r2SCANh predicts that In2GeSe [I-42d, tetragonal] has a volume per atom of 29.4 Å3/atom.
r2SCAN+rVV10 predicts that the (11-22) surface of HfP [P-6m2, hexagonal] has a γ_surf of 1.88 J/m^2.
r2SCAN+rVV10 gives Ca3Ga2N4 [C2/c, monoclinic] a density of 4.31 g/cc, a formation energy with respect to competing phases of -46 meV per atom and a crystal binding energy relative to isolated atoms of 4.54 eV per atom. Experimentally, it has a density of 4.211 g/cm³ (α, monoclinic, X-ray density).
r2SCAN+rVV10 predicts that NaSr8Mn15Sb16 [Cm, monoclinic] has a bulk modulus B_0 of 45 GPa.
r2SCAN+D4 predicts that 2H-WTe2 [P63/mmc] has a magnetic moment of 0.00 μ_B/atom.
r2SCAN meta-GGA gives Rb3Ta(O2)4 [I-42m] a calculated minimum direct band gap of 4.10 eV.
r2SCAN+rVV10 predicts that the V_{Sn}^{×} defect in RbPtSn2 [Cmcm, orthorhombic] (tin-rich environment) has a ΔE_f of 1.28 eV.
the study of doping limits (r2SCAN, against HSE06's band edges) predicts that ilmenite-type ZnTiO3 [R-3, rhombohedral] has an n-type Fermi-level pinning position below the conduction band edge of 0.74 eV, a lowest Fermi level attainable by p-type doping, referenced to the VBM of 2.01 eV and a minimum of the electron and hole doping limits of 0.74 eV.
r2SCAN+rVV10 predicts that LaGe [Pnma, orthorhombic] has a density of 6.59 g/cc, a formation energy with respect to competing phases of 14 meV per atom and an electronic DOS g(E_F) of 0.73 per eV per atom.
r2SCAN meta-GGA gives the (01-12) surface of Ti5In2C3 [R-3m] a workfunction of 3.99 eV.
r2SCAN meta-GGA gives hydroxyl topaz (Al2SiO4(OH)2) [Pna2_1, orthorhombic] a magnetic moment of 0.00 μ_B/atom.
r2SCAN meta-GGA gives BiMoO4 [Pnna, orthorhombic] a volume per atom of 13.5 Å3/atom.